First-principles data

gaseous PH2Et⁺, doublet, cation of: ethylphosphine / ωB97X-D3(BJ) / distance from central P to ligand H: 1.403 angstrom / distance from central P to ligand C: 1.794 angstrom / smallest angle subtended at phosphorus by its carbon and hydrogen neighbours: 113 deg / largest ∠C–P–H: 114 deg / angle H-P-H: 108 deg
Ba-substituted perovskite SrTiO3 (3 Ba on Sr sites per 4 formula units), lowest arrangement found, (110) film clamped to the lattice of SrRuO3, space group Pmm2, pseudocubic axes a ≤ b, single domain at 0 K and fixed strain / DFT (LDA) (remark: the same calculation in r2SCAN+rVV10 missed its lab check; for one orientation of the dopants; the cell is polar, so this may be a frozen ferroelectric's response; omits the quantum motion that keeps real SrTiO3 non-polar) / minimum eigenvalue of the total (electronic + ionic) dielectric tensor: 89.5 / middle eigenvalue of the static dielectric tensor: 111 / largest principal static dielectric constant: 163
aqueous species SnF3(OH)3²⁻, octahedral, singlet / B3LYP-D4/C-PCM with no outer waters / shortest Sn–F bond distance: 2.049 angstrom / longest Sn–F bond: 2.057 angstrom / minimum Sn–OH bond distance: 2.048 angstrom / maximum Sn–OH bond distance: 2.057 angstrom
monoclinic HfO2(-111) hydroxylated to 2.3 bridged and 2.3 terminal OH groups/nm², C atom (in C7H9Ru; bonded to 3 C and Ru) of the adsorbed product of the step O-H* + Ru(EtCp)2 → O-Ru(EtCp)* + EtCpH, coverage 0.76 per nm² / PBEsol ΔSCF on r²SCAN+rVV10 geometries (remark: not checked against measurements; the product may have lower forms) / core-level C 1s binding-energy shift (relative to C bonded to 3 C and Ru in gaseous Ru(EtCp)2): 0.14 eV
hydroxylated monoclinic ZrO2(-111) with 4.5 bridging OH nm⁻², MoO2Cl2 adsorbed on a full inhibitor layer of butanal (bound by butanal + H* → C4H9O*; 3.0 per nm²), less one molecule per cell,, 1.33 nm² cell / transition-state theory on r²SCAN+rVV10 (remark: not checked against measurements; with estimated vibrations) / Arrhenius activation energy Ea,des for desorption of the intact molecule, T = 400 °C: 2.16 eV / log10 A (s⁻¹), molecular desorption, 400 °C: 18.7 / base-10 logarithm of the rate constant for desorption of the intact molecule in s⁻¹ at 250 °C: -2.1 / base-10 logarithm of the rate constant for desorption of the intact molecule in s⁻¹ at 400 °C: 2.5 / base-10 logarithm of the rate constant for desorption of the intact molecule in s⁻¹ at 550 °C: 5.5
Al(iPr-amd)Cl adsorbed on Al/Co-terminated CoAl(110), iPr-amd: N,N'-diisopropylacetamidinate / rev-vdW-DF2 (remark: the program warned about an electronic state) / longest C–N bond in the adsorbed species: 1.46 angstrom / aluminum–chlorine bond length in the adsorbate: 2.32 angstrom
diamond cubic Si, substitutional Mg, charge +1, Td symmetry / RPBE at r²SCAN's lattice / Mg–Si separation averaged over 4 neighbours of the defect's magnesium atom (64-site supercell, single-k-point sampling): 2.599 angstrom
dissociation step *CH2CO → *CH2 + *CO on the (321) facet of Mo / harmonic transition-state theory on rev-vdW-DF2 (remark: this method missed its lab check on barriers) / lg(k_fwd/s⁻¹) at 200 °C: 5.2 / lg(k_fwd/s⁻¹) at 300 °C: 6.6 / lg(k_fwd/s⁻¹) at 400 °C: 7.7 / log10 of the backward rate constant in site⁻¹ s⁻¹ at 300 °C and unit coverages: 4.5 / log10 of the reactive sticking coefficient at 300 °C: 0.0
amorphous indium-zinc oxide (1:3 In:Zn), Zn atom (bonded to 5 O; 3.27 Å from the defect) at an O vacancy holding two H (charge 0; as two H on metals; the missing O was bonded to 1 In and 3 Zn; nearest metals Zn at 1.9 Å, Zn at 2.1 Å, Zn at 2.2 Å, In at 2.3 Å and Zn at 3.0 Å) / LAK on r²SCAN geometries (remark: such values missed their lab check; a learned potential made the glass) / C_Q(⁶⁷Zn): 21.7 MHz
insertion TaBr5(g) + SiCl2(g) → Ta(SiBrCl2)Br4(g) / ωB97X-D3(BJ) / internuclear separation of the reacting Ta–Br bond in the first reactant: 2.46 angstrom / Mayer bond order in reactant 1 of the Ta–Br bond involved in the reaction: 1.15 / Ta Hirshfeld charge (first reactant): 0.48 e
ZnGaInO4 (space group P2/m, #10), complex of an Al dopant on a Ga site and a native O interstitial, Ga and Zn ordered in rows, charge +1, C1 but nearly Cs symmetry, local vibrational mode: the highest of 3, mainly a stretch of O-O / DFT (r2SCAN) (remark: its lab check passed, but had no case like this; a nearby empty level may soften the modes too much) / harmonic frequency: 1088 1/cm / harmonic vibrational frequency with ¹⁸O substituted for ¹⁶O at the defect O atom: 1058 1/cm / ω_harm (¹⁶O → ¹⁸O at an O 1.34 Å from the defect O): 1058 1/cm
amorphous Al2O3 with 7.2 OH per nm², reaction O-H* + Mo(cht)(CO)3 → O-Mo(CO)3(cht·H)* (Mo(cht)(CO)3 = tricarbonyl(cycloheptatriene)molybdenum), 1.11 nm² cell / optB88-vdW//r²SCAN+rVV10 (remark: r2SCAN+rVV10 missed its lab check on barriers; a lower path may exist; one patch of a glass that a learned potential made; the slab has a lower form) / energy barrier with respect to the adsorbed state: 1.42 eV / transition-state energy relative to the separated reactants: 0.15 eV
zinc-blende GaAs, Cl dopant on an As site, in its lowest form at each charge / hybrid DFT (HSE06) (remark: a charge isn't stable at this strain) / change in defect formation energy at +2% biaxial strain in the (001) plane, most favorable orientation, charge state 0: -165 meV
a Ga dangling bond (backed by two As and one O) near the interface of Al2O3 on Ga-terminated GaAs(001), 0.8 Å into the GaAs from interface 1, the upper cation-terminated (001) face of GaAs against Al2O3, total charge 0, reaction: Ga• + HF → Ga-F + H / hybrid DFT (HSE06) (remark: one path at one site in one model; the released atom ends up bonded, not free; an end point may not be fully relaxed; not checked against measurements) / ΔE‡ (forward): 0.05 eV / back-reaction barrier, Eb,rev: 1.00 eV / ΔE_rxn: -0.95 eV
thermally activated ALD of Ru on ruthenium (0001) with a Ru(η⁶-p-cymene)(η⁴-TMM) half-cycle followed by the H2 half-cycle, doses: 10 Pa for 2 s then 100 Pa for 10 s, with 5 s purges, cymene: p-cymene, tmm: trimethylenemethane / a mean-field microkinetic model on r²SCAN+rVV10//rev-vdW-DF2 (worse than guessing on published processes) (remark: this model missed its lab check; the model has no sink for the precursor's carbon, so any that stays limits growth; no sign that the precursor is stable) / maximum ALD window temperature in a 50–400 °C scan: 400 °C
thermal ALD of RhSi on Si-terminated MnP-type RhSi(011) (b < a < c) using [RhCl(PF3)2]2 followed by SiH3Cl, doses: 10 Pa for 2 s then 100 Pa for 10 s, with 5 s purges / a mean-field microkinetic model on r²SCAN+rVV10//rev-vdW-DF2 (worse than guessing on published processes) (remark: this model missed its lab check; growth from the precursor alone may be false; some by-products' volatility is assumed; saturation is unsure, as dense layers rebuild the surface; self-limited growth, with solid SiP favoured; not yet steady) / net growth per cycle (GPC) of Rh at 300 °C: 1.3 atoms/nm² / net growth per cycle (GPC) of Si at 300 °C: 1.7 atoms/nm²
Zn-Ti co-doped wurtzite AlN with 8.33% Zn and 8.33% Ti on the cation sites, (0001) film at -3% biaxial strain, one quasi-random Al40Zn4Ti4N48 cell / DFT (LDA) (remark: the same calculation in r2SCAN+rVV10 missed its lab check) / high-frequency dielectric constant perpendicular to the c axis: 5.01 / ion-clamped dielectric constant parallel to c: 5.52
reaction Co(tmeda)Cl2* → Co(CH3N(CH3)CH2CHN(CH3)CH3)Cl2* + H* on Si-terminated CoSi2(111), tmeda: tetramethylethylenediamine / RPBE//rev-vdW-DF2 (remark: the path may rise further; the barrier may be too low, as DFT didn't follow the whole path; only an estimate, as no saddle converged) / activation barrier relative to the adsorbed reactant: 2.11 eV / transition-state energy referenced to the vapour-phase reactant: 1.77 eV
gas-phase dissociative electron attachment e⁻ + P(OEt) → P⁻ + OEt / r²SCAN-D4//ωB97X-D3(BJ) (remark: not checked against measurements; a structure keeps a stray imaginary mode) / thermochemical threshold at 0 K: 2.42 eV
Al2Cu (space group I4/mcm, #140), Ag dopant on an Al site / DFT (r2SCAN) / Ag Bader charge: -0.60 e / Ag site moment, m(Ag): 0.0 Bohr magnetons / Ω_rel: 1.9 Å3 / nearest Ag–Cu separation: 2.67 angstrom / nearest Ag–Al separation: 2.68 angstrom
cluster of 3 Ir atoms on Cu(100), unreacted with the surface / RPBE (remark: the same calculation in r2SCAN+rVV10 missed its lab check; rests on an intact structure that is metastable against reacting with the surface) / energy of the heaped or upright form less the flat-lying form: 1.42 eV
non-crystalline In–Ga–Zn oxide with [In]:[Ga]:[Zn] = 10:1:1, O atom (bonded to 4 In; 3.90 Å from the defect) at interstitial H (charge +1; as a hydroxyl; nearest metals Ga at 2.4 Å, In at 2.6 Å, In at 2.9 Å, In at 3.1 Å and In at 3.3 Å) / DFT (r2SCAN) (remark: such values missed their lab check; a learned potential made the glass; includes a lasting rearrangement of the glass) / nuclear quadrupole coupling constant C_Q of ¹⁷O: 1.98 MHz / quadrupolar asymmetry: 0.58
diamond (C), substitutional Na, neutral, 3 unpaired electrons / DFT (r2SCAN) / Na displacement from the ideal lattice site: 0.02 angstrom
tetragonal (P42/nmc) Hf0.5Zr0.5O2 with Ca on 9.38% of the cation sites and compensating vacancies on 4.69% of the O sites, stress-free, one quasi-random Zr15Hf14Ca3O61 cell / DFT (LDA) (remark: not checked against measurements; the tetragonal cell is distorted, and is tetragonal only on average; nearer to cubic than to tetragonal) / mean optical dielectric constant: 5.15
[Ru(NH3)2(OH)(H2O)3]⁺ dissolved in water, octahedral, singlet / ωB97M-V/SMD//B3LYP-D4 with no outer waters / q_IAO(Ru): 0.81 e / average IAO charge per NH3 ligand: 0.24 e / average IAO charge per water ligand: 0.13 e / partial charge on the hydroxide ligand from intrinsic atomic orbital analysis: -0.69 e / max q_IAO(H): 0.429 e
amorphous SiO2 with a surface OH density of 4.1 nm⁻², etch step (*O)3SiCl + HF(g) → (*O)2SiClF + *OH (HF breaking the Si-O back bond), at the Si that starts bonded to O at 1.61, O at 1.63, O at 1.64 and Cl at 2.01 Å, whose 1.64 Å bond breaks, 1.45 nm² cell / transition-state theory on r²SCAN+rVV10 (remark: this method missed its lab check on barriers; one patch of a glass that a learned potential made; one site of one small amorphous model; the surface is metastable, as it has a lower form) / log10(r/s⁻¹) for barrier crossing per vacant site from the gas at 1 Torr and 250 °C: -3.6 / log10(r/s⁻¹) for barrier crossing per vacant site from the gas at 1 Torr and 600 °C: -1.1 / log10(k/s⁻¹) for barrier crossing from the adsorbed state at 25 °C: -8.8 / log10(k/s⁻¹) for barrier crossing from the adsorbed state at 250 °C: 0.2 / log10(k/s⁻¹) for barrier crossing from the adsorbed state at 600 °C: 5.0
InEt3 adsorbed on hydroxylated wurtzite ZnO(10-10), with 3.0 terminal OH, 3.0 bridging OH and 3.0 H2O per nm², coverage 0.75 per nm², intact / r²SCAN+rVV10 / distortion energy of the surface on adsorption: 0.42 eV / E_def(adsorbate): 0.18 eV / adsorbate-slab interaction energy, excluding deformation energies: -1.87 eV / nonlocal correlation contribution to the adsorption energy (dispersion): -0.59 eV
the aqueous cleavage of the Si-Si bond of SiH2(OH)-Si(SiH3)(GeH3)2 (a cluster model of SiGe) by F⁻, 3 further explicit waters, etchant at 1 mol/L, associative path / LC-ωPBE-D3(BJ)/SMD//B3LYP-D4 (remark: this method missed its lab check) / Gibbs free energy of activation ΔG‡ at 25 °C for the greatest climb from the reactants or any previously reached minimum: 72.8 kJ mol⁻¹ / base-10 logarithm of the per-bond Eyring rate in s⁻¹ at 25 °C and an etchant concentration of 1 mol L⁻¹: 0.0
near-interfacial C_i defect in the SiO2-on-4H-SiC(11-20) structure, 0.9 Å into the amorphous SiO2 from interface 1, bonded to 1 C + 1 O at charge +2, bonded to 1 O at charge -2 / DFT (r2SCAN) (remark: one site in one model; one charge is only metastable; includes a wider rearrangement of the stack; the defect moves or rebonds away from this site; the same calculation in HSE06 missed its lab check) / Et − Ev (+1/0), 4H-SiC: -0.34 eV
gaseous IrO(C2H4)Cp / ωB97M-V//ωB97X-D3(BJ) / ground-state spin multiplicity (2S+1): 1
hafnon (HfSiO4), complex of a P dopant on a Si site and a Hf vacancy, charge -1, C1 symmetry, local vibrational mode: the highest of 2 found about its light atoms, mainly a stretch of O-P / DFT (r2SCAN) (remark: its lab check passed, but had no case like this; further local modes may be missing; may lie within the host's longitudinal optical band) / ¹⁶O → ¹⁸O isotope shift of the harmonic frequency for an O atom 1.50 Å from the defect P atom: -22.4 1/cm
the reaction Ir(cyclo[C(CHCH3)CHCHCHCH])* → Ir* + cyclo[C(CHCH3)CHCHCHCH]* on Ir(111) precovered with 5.8 O per nm², 1.03 nm² cell / harmonic transition-state theory on r²SCAN+rVV10//rev-vdW-DF2 (remark: the same calculation in rev-vdW-DF2 missed its lab check on clean surfaces' barriers; the path may rise further; only an estimate, as no saddle converged) / lg(k_fwd/s⁻¹) at 200 °C: -5.1 / lg(k_fwd/s⁻¹) at 300 °C: -2.4 / lg(k_fwd/s⁻¹) at 400 °C: -0.6 / log10 of the backward rate constant in site⁻¹ s⁻¹ at 300 °C and unit coverages: -2.9